Computed values

HSE06 predicts that Si substituting for O in delafossite PdCoO2 in R-3m (1 in 14) has a density of states within about 0.4 eV of the Fermi level of 0.091 states/eV per atom, a spin polarisation near the Fermi level of 1.66 %, a net spin moment of the cell of 2.004 μB and a largest spin moment on one atom of 0.578 μB.
r²SCAN+SOC predicts that orthorhombic RhSb (001) in Pnma, orthorhombic (9.5 Å film) has a work function of 4.74 eV.
r²SCAN+SOC gives monoclinic Sc3PTe in P21/m, monoclinic a computed band gap of 0.00 eV.
PBEsol+D3 gives In substituting for Zn in chalcopyrite zinc tin arsenide in I-42d, tetragonal (1 in 8) (remark: doubtful: it includes the strain energy of another functional's geometry) a substitution energy of 0.57 eV.